Simulation summary

amorphous AlScOx (Al:Sc = 67:33)
functional: r2SCAN+rVV10
remark: a learned potential made the glass
density: 3.388 g/cm³
Young's modulus: 149 GPa
mean coordination of the cations: 4.99
mean bond length: 1.923 Å
formation energy: -3.42 eV/atom

amorphous Sn0.37In0.31Si0.23Hf0.09Ox
functional: r2SCAN+rVV10
remark: a learned potential made the glass
density: 6.021 g/cm³
Young's modulus: 112 GPa
mean coordination of the cations: 5.44
mean bond length: 2.028 Å
formation energy: -2.21 eV/atom

amorphous silicon boron oxynitride (Si0.82B0.18O1.273N0.424)
functional: r2SCAN+rVV10
remark: a learned potential made the glass
density: 2.433 g/cm³
Young's modulus: 101 GPa
mean coordination of the cations: 3.80
mean bond length: 1.625 Å
formation energy: -2.34 eV/atom

amorphous Si80Ca20 oxide
functional: r2SCAN+rVV10
remark: a learned potential made the glass
density: 2.429 g/cm³
Young's modulus: 61.3 GPa
mean coordination of the cations: 4.38
mean bond length: 1.832 Å
formation energy: -3.04 eV/atom